{"compound": "baddeleyite-type HfO2", "system": "vacant Hf site (VHf), net spin 1 μB at charge -3 and 0 μB at charge -4", "method": "HISS", "remark": "one charge is never the lowest (negative U); such barriers missed their lab check, and real ones can be far lower", "classical e⁻ capture barrier (CCD curve crossing, q_initial = -3) [eV]": 0.81, "Marcus activation energy for electron capture by the defect in charge state -3 [eV]": 0.86}
{"compound": "dissociation of adsorbed CH2CH into adsorbed C2H2 and an adsorbed H atom on Si-terminated PtSi(011) (axes b < a < c)", "method": "rev-vdW-DF2", "remark": "this method missed its lab check", "ETS − EIS, with the adsorbed reactant as initial state [eV]": 1.46}
{"compound": "Si on Ti's site in amorphous Ti35Al15N50", "system": "mean over sites", "method": "PBEsol on r2SCAN geometries", "remark": "not checked against measurements; a learned potential made the glass; some hops don't start from their lowest state; sites were chosen for an easy hop of the host's atom", "binding energy to a neighboring Ti vacancy (positive = attractive) [eV]": 0.51, "Em into a neighbouring V_Ti [eV]": 1.08, "vacancy-mechanism activation energy referenced to Ti self-diffusion, ΔEm − Eb with Eb positive for attraction [eV]": -0.06}
{"compound": "isolated Hf⁰–Pt⁰ atom pair", "system": "lowest electronic state found, head-on collision, by centre-of-mass energy", "method": "scalar-relativistic ωB97M-V", "remark": "not checked against measurements; lacks spin-orbit coupling, which matters here", "minimum approach distance at an energy of 1 eV [Å]": 1.779, "minimum approach distance at an energy of 3 eV [Å]": 1.727, "minimum approach distance at an energy of 10 eV [Å]": 1.610, "minimum approach distance at an energy of 30 eV [Å]": 1.440, "minimum approach distance at an energy of 100 eV [Å]": 1.209}